Relaxed structures from a DFT study of the aqueous cleavage of the Si-Si bond of SiF3-SiH2OH (a cluster model of silicon) by HF; 3 further explicit waters

They can include metastable forms and fragments. Learned potentials proposed many of the starting structures.

The reactants' complex (4 F, 10 H, 4 O and 2 Si atoms, singlet), relaxed in B3LYP-D4 in a continuum of water:
20
pbc="F F F"
O -1.671 -0.222 0.733
Si -1.21 0.937 1.807
Si 1.035 1.501 1.392
F 1.315 1.912 -0.133
F 2.078 0.322 1.7
F 1.558 2.745 2.262
F 0.584 0.066 -2.848
O 0.082 -2.356 0.386
O -1.894 0.438 -1.79
O 1.836 -1.255 -1.283
H -1.777 0.041 -0.237
H -1.287 0.374 3.17
H -2.001 2.185 1.689
H 0.459 -2.57 1.254
H 1.206 -1.691 -0.636
H -0.588 -1.657 0.563
H -2.141 1.369 -1.903
H -1.007 0.352 -2.205
H 2.295 -1.98 -1.737
H 1.128 -0.51 -2.184

The products' complex (4 F, 10 H, 4 O and 2 Si atoms, singlet), relaxed in B3LYP-D4 in a continuum of water:
20
pbc="F F F"
O -0.992 -0.012 -1.474
Si -2.632 -0.022 -1.155
Si 0.38 1.696 1.583
F -1.226 1.676 1.278
F 0.08 1.851 3.231
F 1.126 3.145 1.562
F 0.656 1.559 -0.101
O 0.681 -1.97 -1.632
O 1.234 0.283 1.796
O 2.368 -1.35 0.027
H -0.42 0.634 -0.994
H -3.225 -0.875 -2.208
H -2.913 -0.605 0.178
H 1.449 -1.699 -0.883
H -0.039 -1.249 -1.604
H 0.266 -2.81 -1.367
H 1.317 -0.019 2.714
H 1.963 -0.71 0.68
H -3.172 1.354 -1.231
H 3.1 -0.876 -0.4

An intermediate (4 F, 10 H, 4 O and 2 Si atoms, singlet), relaxed in B3LYP-D4 in a continuum of water:
20
pbc="F F F"
O -0.052 0.231 -2.035
Si 1.277 -0.762 -1.705
Si 1.029 -1.706 0.43
F 0.99 -3.317 0.736
F 0.876 -0.783 1.791
F 2.724 -1.713 0.606
F -0.695 -1.732 0.275
O -2.611 0.05 0.957
O 0.773 2.035 1.495
O -1.123 1.758 -0.21
H -0.114 0.63 -2.918
H 1.345 -1.817 -2.754
H 2.509 0.059 -1.816
H -2.029 -0.72 0.776
H -3.448 -0.142 0.505
H -1.798 1.13 0.254
H 0.525 2.548 2.282
H 0.905 1.121 1.811
H -0.373 1.924 0.475
H -0.713 1.208 -0.956

An intermediate (4 F, 10 H, 4 O and 2 Si atoms, singlet), relaxed in B3LYP-D4 in a continuum of water:
20
pbc="F F F"
O 1.107 0.448 1.83
Si 1.64 -0.674 0.643
Si 1.129 0.01 -1.583
F 0.637 0.305 -3.163
F 2.615 0.762 -1.829
F 0.331 1.485 -1.119
F 1.644 -1.551 -2.05
O -0.898 1.785 1.12
O -0.741 -0.849 -1.403
O -2.508 -0.171 0.605
H 1.275 0.253 2.766
H 1.033 -1.986 1.025
H 3.106 -0.839 0.882
H -1.631 1.087 1.012
H -0.109 1.278 1.569
H -0.543 1.901 0.194
H -0.711 -1.819 -1.442
H -1.356 -0.616 -0.663
H -2.613 -0.83 1.312
H -3.407 0.023 0.292

An intermediate (4 F, 10 H, 4 O and 2 Si atoms, singlet), relaxed in B3LYP-D4 in a continuum of water:
20
pbc="F F F"
O 1.351 0.254 1.289
Si 1.659 -0.798 -0.144
Si -0.444 -1.494 -1.096
F -1.935 -1.981 -1.712
F -0.865 -2.133 0.431
F 0.309 -2.918 -1.624
F -0.108 -0.649 -2.531
O -0.978 0.456 2.244
O -1.333 0.139 -0.508
O -0.325 2.468 -1.242
H 2.06 0.54 1.892
H 2.514 -1.858 0.463
H 2.599 0.081 -0.898
H -1.173 1.306 2.674
H 0.426 0.338 1.752
H -1.23 -0.234 2.881
H -1.447 0.226 0.464
H -0.952 1.01 -0.834
H 0.616 2.404 -1.47
H -0.745 2.844 -2.032
